Within DFT (r2SCAN), YAu2Al (space group R-3m, No. 166) is found to have an interband ε2 (0.5 eV) of 60, an interband ε2 (0.75 eV) of 36, an interband ε2 (1 eV) of 23, an interband ε2 (1.25 eV) of 16, an interband ε2 (1.5 eV) of 10 and an interband ε2 (2 eV) of 7.6. Within r2SCAN+rVV10, AgPoBr4 (space group Cccm, No. 66) is found to have an interband ε2 (0.5 eV) of 2.9, an interband ε2 (0.75 eV) of 1.4, an interband ε2 (1 eV) of 3.2, an interband ε2 (1.25 eV) of 4.7, an interband ε2 (1.5 eV) of 2.8 and an interband ε2 (2 eV) of 1.2. HfNb2In (space group P4/mmm) was studied in DFT (r2SCAN), where its interband ε2 (3 eV) equals 17 and its interband ε2 (5 eV) equals 8.3. Within DFT (r2SCAN), Zr3NiRhCuAl3 (space group P-6, No. 174) is found to have an interband ε2 (0.5 eV) of 19, an interband ε2 (0.75 eV) of 36, an interband ε2 (1 eV) of 41, an interband ε2 (1.25 eV) of 39, an interband ε2 (1.5 eV) of 35 and an interband ε2 (2 eV) of 26. Within DFT (r2SCAN), TiIr (space group Amm2, No. 38) is found to have an interband ε2 (0.5 eV) of 52, an interband ε2 (0.75 eV) of 45, an interband ε2 (1 eV) of 32, an interband ε2 (1.25 eV) of 27, an interband ε2 (1.5 eV) of 32 and an interband ε2 (2 eV) of 25. Within DFT (r2SCAN), ScNbGe (space group P4/nmm, No. 129) is found to have an interband ε2 (3 eV) of 19 and an interband ε2 (5 eV) of 9.0. BaYCu10 (space group Pmmm, No. 47) was studied in DFT (r2SCAN), where its interband ε2 (0.5 eV) equals 104, its interband ε2 (0.75 eV) equals 59, its interband ε2 (1 eV) equals 30, its interband ε2 (1.25 eV) equals 18, its interband ε2 (1.5 eV) equals 12 and its interband ε2 (2 eV) equals 9.5. Zr3Ag2Zn4 (space group P-3m1, No. 164) was studied in DFT (r2SCAN), where its interband ε2 (3 eV) equals 16 and its interband ε2 (5 eV) equals 6.6. La4Bi3As (space group Cmmm, No. 65) was studied in r2SCAN+rVV10, where its interband ε2 (3 eV) equals 11 and its interband ε2 (5 eV) equals 11. Rh5Ge7 (space group I4mm) was studied in DFT (r2SCAN), where its interband ε2 (3 eV) equals 18 and its interband ε2 (5 eV) equals 12. Hf3TiN (space group Pm-3m, No. 221) was studied in DFT (r2SCAN), where its interband ε2 (0.5 eV) equals 56, its interband ε2 (0.75 eV) equals 57, its interband ε2 (1 eV) equals 31, its interband ε2 (1.25 eV) equals 24, its interband ε2 (1.5 eV) equals 28 and its interband ε2 (2 eV) equals 13. Within r2SCAN+rVV10, Cs4AgSb2Cl12 (space group R-3m) is found to have an interband ε2 (0.5 eV) of 7.4, an interband ε2 (0.75 eV) of 4.9, an interband ε2 (1 eV) of 0.46, an interband ε2 (1.25 eV) of 0.09, an interband ε2 (1.5 eV) of 0.78 and an interband ε2 (2 eV) of 0.05. Within DFT (r2SCAN), Y5RhAu2 (space group Pbam, No. 55) is found to have an interband ε2 (3 eV) of 8.5 and an interband ε2 (5 eV) of 7.1. Within DFT (r2SCAN), Ca3Ni4B4N3 (space group I4/mmm, No. 139) is found to have an interband ε2 (0.5 eV) of 10, an interband ε2 (0.75 eV) of 25, an interband ε2 (1 eV) of 11, an interband ε2 (1.25 eV) of 12, an interband ε2 (1.5 eV) of 13 and an interband ε2 (2 eV) of 12. Within DFT (r2SCAN), SrAg2Zn2 (space group P4/nmm, No. 129) is found to have an interband ε2 (0.5 eV) of 64, an interband ε2 (0.75 eV) of 44, an interband ε2 (1 eV) of 32, an interband ε2 (1.25 eV) of 30, an interband ε2 (1.5 eV) of 21 and an interband ε2 (2 eV) of 11. FePd3Pt2 (space group Cmmm, No. 65) was studied in DFT (r2SCAN), where its interband ε2 (3 eV) equals 11 and its interband ε2 (5 eV) equals 4.8. Mg4Cu3Ag (space group P4/mmm, No. 123) was studied in DFT (r2SCAN), where its interband ε2 (3 eV) equals 4.2 and its interband ε2 (5 eV) equals 2.8. TiV4Mo3 (space group P4/mmm, No. 123) was studied in DFT (r2SCAN), where its interband ε2 (0.5 eV) equals 72, its interband ε2 (0.75 eV) equals 53, its interband ε2 (1 eV) equals 37, its interband ε2 (1.25 eV) equals 30, its interband ε2 (1.5 eV) equals 25 and its interband ε2 (2 eV) equals 27. Pt2Sn (space group Pnma, No. 62) was studied in DFT (r2SCAN), where its interband ε2 (0.5 eV) equals 53, its interband ε2 (0.75 eV) equals 43, its interband ε2 (1 eV) equals 30, its interband ε2 (1.25 eV) equals 33, its interband ε2 (1.5 eV) equals 28 and its interband ε2 (2 eV) equals 17. Within r2SCAN+rVV10, Y6GeTe2Se3 (space group C2/m) is found to have an interband ε2 (3 eV) of 5.7 and an interband ε2 (5 eV) of 8.2. Within DFT (r2SCAN), MgAg6Sb (space group P4/mmm) is found to have an interband ε2 (0.5 eV) of 71, an interband ε2 (0.75 eV) of 48, an interband ε2 (1 eV) of 40, an interband ε2 (1.25 eV) of 31, an interband ε2 (1.5 eV) of 19 and an interband ε2 (2 eV) of 14. Within DFT (r2SCAN), HfPd12In3 (space group P4/mmm, No. 123) is found to have an interband ε2 (3 eV) of 14 and an interband ε2 (5 eV) of 6.6. Sr2Pd4Ge3P (space group P-4m2, No. 115) was studied in DFT (r2SCAN), where its interband ε2 (0.5 eV) equals 56, its interband ε2 (0.75 eV) equals 51, its interband ε2 (1 eV) equals 33, its interband ε2 (1.25 eV) equals 30, its interband ε2 (1.5 eV) equals 21 and its interband ε2 (2 eV) equals 10. Within DFT (r2SCAN), Nb2VSi6 (space group C222, No. 21) is found to have an interband ε2 (3 eV) of 20 and an interband ε2 (5 eV) of 20.